## Hf2ZrTi3Al6 (C2/m)
PET-OMat-S (machine-learned potential) results
enthalpy of formation: -0.4 eV per atom

## ZrTi$_{2}$Si$_{2}$ (P4/mbm)
vdW-DF-cx results
remark: doubtful: it includes the strain energy of another functional's geometry
enthalpy of formation: -0.8 eV per atom